regular Si-O bond near the interface of nitrided SiO2 on 4H-SiC(11-20), 0.7 Å into the amorphous SiO2 from interface 1, total charge 0, reaction: Si-O + H2O → Si-OH + H-O by r2SCAN (remark: one path at one site in one model; may include a change elsewhere in the stack; not checked against measurements) => forward barrier 1.25 eV, reverse barrier 0.30 eV, reaction energy (final less initial state) 0.95 eV
a regular Si-O bond near the interface of HfO2/SiO2 on Si0.75Ge0.25(001) strained to Si, 0.5 Å into the amorphous SiO2 from interface 1, the upper (001) face of Si0.75Ge0.25 against SiO2, total charge 0, reaction: Si-O + HF → Si-F + H-O by RPBE (remark: one path at one site in one model; not checked against measurements) => forward barrier 1.00 eV, reverse barrier 0.41 eV, reaction energy (final less initial state) 0.58 eV
twofold-coordinated N with a dangling bond (bonded to two Si) near the Si3N4/Si(001) interface, 0.5 Å into the amorphous Si3N4 from interface 2, total charge 0, reaction: N• + H2 → N-H + H by LC-ωPBE (remark: one path at one site in one model; the released atom ends up bonded, not free; a carrier stays in the bands, so the reacting atoms have another charge; not checked against measurements) => forward barrier 0.35 eV, reverse barrier 1.89 eV, reaction energy (final less initial state) -1.54 eV
vacant O site near the interface of orthorhombic-phase Hf0.5Zr0.5O2(100) on amorphous SiO2, 0.7 Å into the orthorhombic Hf0.5Zr0.5O2 from interface 1, total charge 0, reaction: the O vacancy + H2 → 2 H on its cations by RPBE (remark: one path at one site in one model; the start was held apart, and is no minimum; the H2 is bound to the site; a doubtful saddle; no saddle lies above both ends; more than one step, with one saddle converged; not checked against measurements) => forward barrier 0.00 eV